According to PBEsol, the band of the bend of SiH bonded to two Cl and Si (2 modes per cell) at the reacting site after the step SiH2Cl2(g) → SiHCl2* + H* (at two neighbouring top atoms (bare Si and bare Si)) on otherwise H-passivated (111) surface of Si (cell area 1.2 nm²) (remark: not checked against measurements; the product may have lower forms; rough, from few k-points) has a total in-plane IR intensity per cell (both components added) of 84 km/mol. According to HSE06 on r2SCAN geometries, an extra Ag atom in hydrogenated amorphous silicon, with 10% H (charge -1, Fermi level at mid-gap, mean over cells' lowest sites) (remark: not checked against measurements; a learned potential made the glass) has an incorporation energy relative to an isolated Ag atom of -1.97 eV.